DFT-r2SCAN gives Ti3FeRu2 [P4/mmm] a calculated band gap of 0.00 eV.
r²SCAN+rVV10 gives La5SeS4 [Immm] an absorption of a small sphere in water (400 to 700 nm) of 46 μm²/μm³ and an absorption of a small sphere in water (700 to 1350 nm) of 11 μm²/μm³.